{"formula": "Li2CuNi5", "sg": "I4/mmm", "xc": "HSE06", "remark": "doubtful", "highest Γ-point phonon frequency of the simulation cell [1/cm]": 426.2, "mixing enthalpy with respect to Pm-3m LiCu3 and Pm-3m LiNi3 [meV per atom]": -141.0}
{"formula": "YInS2", "sg": "R3m", "xc": "r2SCANh", "calculated band-gap energy [eV]": 1.7}